{"formula": "MoSi2(110) surface step SiBr3Cl(a) → SiBr2Cl(a) + Br(a) (tetragonal phase, Mo/Si-terminated)", "xc": "harmonic transition-state theory on RPBE//rev-vdW-DF2", "remark": "the barrier may be too low, as DFT didn't follow the whole path", "log10 kf(200 °C) in s⁻¹": 10.3, "log10 kf(300 °C) in s⁻¹": 10.7, "log10 kf(400 °C) in s⁻¹": 11.0, "lg(k_rev/s⁻¹) at 300 °C, site-normalised, unit coverages": 5.0, "log10 of the fraction of gas-phase collisions with the surface that lead to reaction at 300 °C": 0.0}
{"formula": "α-quartz SiO2(10-10) at 7.6 vicinal silanol groups/nm²", "case": "etch step (*O)2Si(OH)2 + H2O(g) → (*O)Si(OH)3 + *OH (H2O breaking the Si-O back bond, with a neighbouring group of the surface as the proton's relay; once the site has reacted with 1 H2O), A_cell = 1.31 nm²", "xc": "HSE06-D3(BJ)//r²SCAN+rVV10", "calculated band gap of the thin slab before the reaction step, including surface states [eV]": 7.45, "highest occupied level of the slab relative to the vacuum level before reaction [eV]": -9.45, "lowest unoccupied level of the slab relative to the vacuum level before reaction [eV]": -2.00, "calculated band gap of the thin slab at the transition state, including surface states [eV]": 7.11, "calculated band gap of the thin slab with adsorbed products, including surface states [eV]": 7.13}
{"formula": "H3O⁺-mediated hydrolytic rupture of the Ge–N bond of the oxidized germanium nitride surface model GeF3-NHGe(OH)3 in aqueous acid", "case": "associative pathway, 3 additional explicit waters, etchant concentration 1 mol/L", "xc": "B3LYP-D4/C-PCM", "remark": "this method missed its lab check; probably too high, as the hydronium must stay beside the bond", "Gibbs energy change at 25 °C on going from the structure at the foot of the ωB97M-V barrier to the one at its top [kJ/mol]": 45.1}
{"formula": "gaseous Bi(NMe2)2", "case": "name: bis(dimethylamido)bismuth", "xc": "binary-encounter-Bethe (BEB) theory on Hartree-Fock orbitals with an ωB97M-V threshold", "remark": "this method missed its lab check", "maximum total electron ionization cross section σ_max [Å²]": 20.4}
{"formula": "bare Cu(110)", "case": "ordered monolayer of the amine C8H19N (R-NH2 → RNH2*, R = octyl)", "xc": "optB88-vdW on rev-vdW-DF2 geometries", "remark": "not checked against measurements; a thicker slab binds a little more weakly; a small difference, which magnifies errors", "grafting energy per additional molecule between grafting densities of 3.72 and 4.46 nm⁻² (negative = favourable) [eV]": -1.2, "grafting energy per additional molecule between grafting densities of 4.46 and 5.58 nm⁻² (negative = favourable) [eV]": -1.4}
{"formula": "β-gallium oxide", "sg": "C2/m", "case": "Ca–vacancy defect pair (Ca(Ga)–V(Ga)), first Ga site 4-coordinate by O, mean 1.84 Å, second Ga site 6-coordinate by O, mean 2.00 Å, spin-only moments 0 μB (charge -2) and 1 μB (charge -3), charge -2 in a higher-lying local minimum", "xc": "HISS", "remark": "one charge is never the lowest (negative U); may be a broken-symmetry spin state; the pair isn't bound at some charges; an unsure charge correction", "offset ΔQ of the potential energy curve minima for charge states -2 and -3 [amu^½ Å]": 2.62, "peak atomic displacement for the -2/-3 charge-state pair [Å]": 0.15}
{"formula": "antipolar orthorhombic (Pbca) ZrO2 with Se on 3.12% of the anion sites", "case": "stress-free, Zr32O62Se2 cell", "xc": "r²SCAN+rVV10", "volume per cation [Å³]": 34.45}
{"formula": "W–N bond breaking by HF(aq) aided by H3O⁺(aq) at an oxidized tungsten nitride surface (cluster model: WO2(OH)-NHWO2OH)", "case": "reactants plus 3 explicit H2O, preformed etchant complex conc. 1 M, incoming group attaches to the metal first", "xc": "ωB97M-V/SMD//B3LYP-D4", "remark": "this method missed its lab check; the metal has fewer neighbors than in many solids, so may react far more easily than its film; the metal may hold too few waters; ωB97M-V's barriers on metals are below measured ones; forms with a further bridge, which can be much lower, were left out", "gas-phase electronic contribution to ΔG‡ at 25 °C [kJ/mol]": 35.4, "implicit solvation contribution to the free energy barrier at 25 °C [kJ/mol]": -1.9, "ΔZPVE term in ΔG‡ (25 °C) [kJ/mol]": -5.8, "ΔH‡_thermal (25 °C, excl. ZPE) [kJ/mol]": -2.8, "entropic contribution (−TΔS‡) to the Gibbs free energy of activation at 25 °C [kJ/mol]": 5.9}